| Formula | Symmetry | System | Functional | Ionization energy [eV] |
|---|---|---|---|---|
| K2BaTe2 | P-3m1 | (0001) surface | r2SCAN+rVV10 | 2.98 |
| KLa3P2Te2 | R-3m | (0001) surface | r2SCAN+rVV10 | 2.01 |
| InBeF₃ (010) surface | Pbcm, orthorhombic | - | r2SCAN+rVV10 | 6.42 |
| YHSe (001) surface | P4/nmm, tetragonal | - | r2SCAN+rVV10 | 5.85 |
| Y₂O₂Se (yttrium oxyselenide) | P3̄m1, trigonal | (011̄1) surface plane | DFT-r2SCAN | 4.92 |
| YbCs₂I₄ (001) surface | I4/mmm, tetragonal | - | r2SCAN+rVV10 | 2.57 |
| TcCuO₄ (100) surface | I4̄, tetragonal | - | r2SCAN+rVV10 | 6.71 |
| Be₂MgN₂ (101̄1) surface | P3̄m1, trigonal | - | r2SCAN+rVV10 | 4.14 |
| SnCa₂SrO (110) surface | P4/mmm, tetragonal | - | DFT-r2SCAN | 2.12 |
| PaLiO₃ (001) surface | I4₁/amd, tetragonal | - | r2SCAN+rVV10 | 4.95 |
| phoenicochroite (lead chromate oxide) | - | (110) surface plane, ISPIN = 1 | r2SCAN+rVV10 | 5.64 |
| CuKO (110) surface | I4/mmm, tetragonal | - | r2SCAN+rVV10 | 2.77 |
| TaRhO₄ (100) surface | I4₁md, tetragonal | - | r2SCAN+rVV10 | 6.36 |
| K3ScAs2 | Ibam | (100) surface | r2SCAN+rVV10 | 2.06 |
| AgCaSb (001) surface | P4/nmm, tetragonal | - | r2SCAN+rVV10 | 2.54 |
| Rb₂CsBN₂ (101) surface | I4/mmm, tetragonal | - | r2SCAN+rVV10 | 0.95 |